Simulation summary

r²SCANh gives MgHgSi2P4 [I-4] a formation energy from the elements of -0.34 eV atom⁻¹.
DFT-HSE06 predicts that hexagonal monocalcium aluminate [No. 182] has a formation energy from the elements of -3.04 eV atom⁻¹. As measured, CaAl2O4 (P21/c) has a formation enthalpy of -2323 kJ/mol (298 K).